Computed values

Formula, Symmetry, Method, Result
MnRhGa2, P4/mmm, DFT (r2SCAN), avg. Bader vol. (Mn) 12.8 Å3; avg. Bader vol. (Rh) 16.3 Å3; avg. Bader vol. (Ga) 13.0 Å3
BiHf5, Cmmm, DFT (r2SCAN), avg. Bader vol. (Hf) 20.8 Å3; avg. Bader vol. (Bi) 30.9 Å3
C5H13NO, P212121, r2SCAN+rVV10, avg. Bader vol. (C) 8.0 Å3; avg. Bader vol. (H) 6.0 Å3; avg. Bader vol. (O) 16.2 Å3; avg. Bader vol. (N) 14.1 Å3
Hf2Ta2Al3, P6/mmm, DFT (r2SCAN), avg. Bader vol. (Hf) 16.4 Å3; avg. Bader vol. (Ta) 20.7 Å3; avg. Bader vol. (Al) 16.6 Å3
GeLa8P3Te4, R-3m, r2SCAN+rVV10, avg. Bader vol. (La) 23.7 Å3; avg. Bader vol. (Ge) 36.3 Å3; avg. Bader vol. (P) 33.8 Å3; avg. Bader vol. (Te) 42.2 Å3
S12V7, C2/m, r2SCAN+rVV10, avg. Bader vol. (V) 9.1 Å3; avg. Bader vol. (S) 21.1 Å3
Cr3CuO16P4, Pm, r2SCAN+U, avg. Bader vol. (Cu) 9.1 Å3; avg. Bader vol. (Cr) 7.7 Å3; avg. Bader vol. (P) 2.8 Å3; avg. Bader vol. (O) 13.6 Å3
Ti5Si2As2, Cmce, DFT (r2SCAN), avg. Bader vol. (Ti) 10.7 Å3; avg. Bader vol. (Si) 20.2 Å3; avg. Bader vol. (As) 23.8 Å3
ordered Sr0.5Ca0.5Ag, Pmma, DFT (r2SCAN), avg. Bader vol. (Sr) 22.4 Å3; avg. Bader vol. (Ca) 17.3 Å3; avg. Bader vol. (Ag) 38.7 Å3
NdGa2Al2, I4/mmm, DFT (r2SCAN), avg. Bader vol. (Nd) 21.4 Å3; avg. Bader vol. (Ga) 26.3 Å3; avg. Bader vol. (Al) 12.0 Å3
MoO6PaRb2, I4/mmm, DFT (r2SCAN), avg. Bader vol. (Rb) 20.7 Å3; avg. Bader vol. (Pa) 15.8 Å3; avg. Bader vol. (Mo) 9.6 Å3; avg. Bader vol. (O) 13.5 Å3
Am4Mn3NiO12, P-1, r2SCAN+U, avg. Bader vol. (Ni) 8.2 Å3; avg. Bader vol. (Mn) 7.1 Å3; avg. Bader vol. (Am) 16.6 Å3; avg. Bader vol. (O) 11.2 Å3
SrAl12O19 (strontium dodecaaluminate), P6_3mc, DFT (r2SCAN), avg. Bader vol. (Sr) 15.5 Å3; avg. Bader vol. (Al) 3.3 Å3; avg. Bader vol. (O) 12.7 Å3
Ag3InZn2, Pmmn, DFT (r2SCAN), avg. Bader vol. (Ag) 18.1 Å3; avg. Bader vol. (Zn) 14.7 Å3; avg. Bader vol. (In) 19.2 Å3
Hg2K2ORb2, C2/m, DFT (r2SCAN), avg. Bader vol. (Rb) 33.8 Å3; avg. Bader vol. (K) 27.0 Å3; avg. Bader vol. (Hg) 52.6 Å3; avg. Bader vol. (O) 22.1 Å3
YScN2, R-3m, DFT (r2SCAN), avg. Bader vol. (Y) 12.4 Å3; avg. Bader vol. (Sc) 9.1 Å3; avg. Bader vol. (N) 15.2 Å3